Computed values

According to hybrid DFT (HSE06), YNb3Al8 (#160) has a density of states within about 0.4 eV of the Fermi level of 0.361 states/eV per atom.
According to hybrid DFT (HSE06), La8AgAuAl2 (#139) has a density of states within about 0.4 eV of the Fermi level of 0.772 states/eV per atom.
According to DFT (r2SCAN), Cd7STe6 (R-3m) (remark: doubtful) has a density of states within about 0.4 eV of the Fermi level of 0.335 states/eV per atom.
At the hybrid DFT (HSE06) level, PtGa (#221) shows a density of states within about 0.4 eV of the Fermi level of 0.313 states/eV per atom and a highest zone-centre vibration of the computed cell of 176.8 cm⁻¹.
At the r2SCAN+D3(BJ)-ATM level, Mg2ScWO6 (#146) shows a density of states within about 0.4 eV of the Fermi level of 0.551 states/eV per atom.
According to DFT (r2SCAN), Pd3CuAu2In6 (#148) has a density of states within about 0.4 eV of the Fermi level of 0.400 states/eV per atom, a highest zone-centre vibration of the computed cell of 201.9 cm⁻¹ and an energy of mixing from PdAuIn2 and PdCuIn2 in the P-3m1 structure of 8.253 meV/atom.
At the DFT-PBEsol level, Y6Pd2LiZn3 (#107) (at the lattice parameters of Y6Pd2LiAg3) shows a density of states within about 0.4 eV of the Fermi level of 0.758 states/eV per atom.
At the DFT (r2SCAN) level, Ta2PtAl3 (#194) shows a density of states within about 0.4 eV of the Fermi level of 0.357 states/eV per atom.